Calculated properties

HSE06 gives C_Mo in 2H-molybdenum diselenide a distance from the C atom to its nearest neighbour, Se (charge +1) of 1.97 Å, a displacement of the C atom from the lattice site (charge +1) of 0.90 Å, a distance from the C atom to its nearest neighbour, Se (charge 0) of 1.91 Å, a displacement of the C atom from the lattice site (charge 0) of 1.27 Å, a distance from the C atom to its nearest neighbour, Se (charge -1) of 1.97 Å and a displacement of the C atom from the lattice site (charge -1) of 0.84 Å.